First-principles data

formula, experiment, method, enthalpy of formation [eV/atom]
orthorhombic silicon disulfide, formation enthalpy = -250.6 kJ/mol (298 K), rev-vdW-DF2, -0.66